Computed values

Within EAM (force field), hexagonal Ti2AgNiAl2 [P-6m2] is found to have a G_Hill of 21.85 GPa, a Young's modulus (Voigt–Reuss–Hill average) of 60.29 GPa, an elastic stiffness coefficient c11 of 114.7 GPa, an elastic stiffness coefficient c12 of 70.50 GPa, an elastic stiffness coefficient c13 of 50.86 GPa and an elastic stiffness coefficient c33 of 182.7 GPa.
Within PBEsol, In3AlSbN3 [Pmm2] is found to have a G_Hill of 36.61 GPa, a Young's modulus (Voigt–Reuss–Hill average) of 97.98 GPa, a Poisson's ratio (Voigt–Reuss–Hill average) of 0.338, a longitudinal wave speed cL in a polycrystal of 4.895 km s⁻¹, a S-wave velocity of the polycrystalline material of 2.422 km s⁻¹ and a Debye temperature ΘD from the average sound velocity of 310.0 K.
Within PBEsol, monoclinic PbCd3Se3S [Cm] is found to have a G_Hill of 6.09 GPa, a Young's modulus (Voigt–Reuss–Hill average) of 17.42 GPa, a highest zone-center phonon frequency of the computed cell of 272.4 cm-1, an enthalpy of mixing ΔH_mix from the I-42m end members PbCd3Se4 and PbCd3S4 of -0.895 meV atom⁻¹, a Poisson's ratio (Voigt–Reuss–Hill average) of 0.430 and a longitudinal wave speed cL in a polycrystal of 2.936 km s⁻¹.
Within MACE-MPA-0 (machine-learned potential), tetragonal MoPtNi2 [I-4m2] is found to have a G_Hill of 105.2 GPa, a Young's modulus (Voigt–Reuss–Hill average) of 279.6 GPa, an elastic stiffness coefficient c11 of 348.8 GPa, an elastic stiffness coefficient c12 of 234.3 GPa, an elastic stiffness coefficient c13 of 216.3 GPa and an elastic stiffness coefficient c33 of 421.6 GPa.
CaSbN [P21/m] was studied in r2SCAN, where its G_Hill equals 30.37 GPa, its Young's modulus (Voigt–Reuss–Hill average) equals 77.62 GPa, its Poisson's ratio (Voigt–Reuss–Hill average) equals 0.278, its longitudinal wave speed cL in a polycrystal equals 4.588 km s⁻¹, its S-wave velocity of the polycrystalline material equals 2.544 km s⁻¹ and its Debye temperature ΘD from the average sound velocity equals 307.1 K.
Within rev-vdW-DF2, tetragonal KGaSnS4 [I-4] is found to have a G_Hill of 10.85 GPa, a Young's modulus (Voigt–Reuss–Hill average) of 27.52 GPa, an elastic stiffness coefficient c11 of 42.84 GPa, an elastic stiffness coefficient c12 of 10.98 GPa and an elastic stiffness coefficient c13 of 12.79 GPa.
Within PBEsol, orthorhombic Cd3MoN4 [Pmn2_1] is found to have a G_Hill of 36.70 GPa, a Young's modulus (Voigt–Reuss–Hill average) of 100.4 GPa, a Poisson's ratio (Voigt–Reuss–Hill average) of 0.368, a longitudinal wave speed cL in a polycrystal of 5.087 km s⁻¹ and a S-wave velocity of the polycrystalline material of 2.324 km s⁻¹.
BaAg2HfSe3S [P1] was studied in PBEsol, where its G_Hill equals 13.08 GPa, its Young's modulus (Voigt–Reuss–Hill average) equals 35.05 GPa, its highest zone-center phonon frequency of the computed cell equals 353.0 cm-1, its Poisson's ratio (Voigt–Reuss–Hill average) equals 0.340, its longitudinal wave speed cL in a polycrystal equals 2.925 km s⁻¹ and its S-wave velocity of the polycrystalline material equals 1.440 km s⁻¹.
cubic NaKTe [F-43m] was studied in PBEsol, where its G_Hill equals 6.53 GPa, its Young's modulus (Voigt–Reuss–Hill average) equals 17.31 GPa, its elastic stiffness coefficient c11 equals 28.21 GPa, its elastic stiffness coefficient c12 equals 10.75 GPa and its elastic stiffness coefficient c44 equals 5.36 GPa.
Within PET-OMAD-S (machine-learned potential), rhombohedral NaAlS2 [R-3m] is found to have a G_Hill of 39.68 GPa, a Young's modulus (Voigt–Reuss–Hill average) of 97.56 GPa, an elastic stiffness coefficient c11 of 134.7 GPa, an elastic stiffness coefficient c12 of 40.72 GPa, an elastic stiffness coefficient c13 of 25.72 GPa and an elastic stiffness coefficient c33 of 97.02 GPa.
Within PBEsol, orthorhombic Cd2HgSeTe2 [Imm2] is found to have a G_Hill of 13.95 GPa, a Young's modulus (Voigt–Reuss–Hill average) of 37.89 GPa, a Poisson's ratio (Voigt–Reuss–Hill average) of 0.358, a longitudinal wave speed cL in a polycrystal of 3.114 km s⁻¹, a S-wave velocity of the polycrystalline material of 1.466 km s⁻¹ and a Debye temperature ΘD from the average sound velocity of 154.1 K.
cubic TiRhCuSn [F-43m] was studied in HSE06 (remark: doubtful: the cell is unstable against strain in DFT), where its G_Hill equals 26.36 GPa, its Young's modulus (Voigt–Reuss–Hill average) equals 75.22 GPa, its elastic stiffness coefficient c11 equals 174.7 GPa, its elastic stiffness coefficient c12 equals 169.5 GPa, its elastic stiffness coefficient c44 equals 75.86 GPa and its Poisson's ratio (Voigt–Reuss–Hill average) equals 0.427.